DFT results

rhombohedral K3RbSeS4 [R3m, No. 160] | MACE-MPA-0 (machine-learned potential) | atomic volume: 33 Å^3/atom
hexagonal Cd3SeTe2 [P63mc, No. 186], neutral vacancy on the Se sublattice, 36-atom supercell, elemental reference states | MACE-MPA-0 (machine-learned potential) | formation energy: 2.4 eV
4H-silicon carbide, (10-10) slab, H-terminated 5.3 Å slab | PBEsol | ionisation energy: 5.1 eV
monoclinic AlGa5P6 [Cm, No. 8], (010) slab, film 17.5 angstroms in thickness | PBEsol (remark: doubtful: it includes the strain energy of another functional's geometry) | surface energy per unit area: 0.9 J m-2
trigonal TaCrN2 [P3m1, No. 156] | PET-OMat-S (machine-learned potential) | atomic volume: 12 Å^3/atom
In3Ga2P3As2 [R3m], (11-20) surface, 4.1 Å film | PBEsol | surface energy per unit area: 0.5 J m-2
monoclinic SnSSe [C2/m, No. 12], two-dimensional (2D) nanosheet, 1 monolayer | PBE+D3(BJ) | ionisation energy: 6.1 eV
Cu2WS4 [P-42m], sheet, 4 layers | optB88-vdW | calculated direct band gap: 1.505 eV
molybdenum, (001) slab, film 7.9 angstroms in thickness | PET-MAD-S 1.6 (machine-learned potential) | surface energy per unit area: 3.4 J m-2; vs experimental value: Mo (bcc, Im-3m): mean surface energy = 2.2 J/m²
ordered GeTe0.5Se0.5, two-dimensional (2D) nanosheet | LDA (remark: doubtful: it includes the strain energy of another functional's geometry) | ΔE_mix vs. isostructural 2D GeSe and 2D GeTe: 10.35 meV/atom
gray arsenic [R-3m, No. 166], neutral H interstitial, 32-site supercell | PBE | max. displacement of host atoms: 0.249 Å
tetragonal ZrTiCoSi2 [I-4m2, No. 119], (100) slab, film 3.8 angstroms in thickness | PBE | net magnetic moment μ: 0.1 μ_B/atom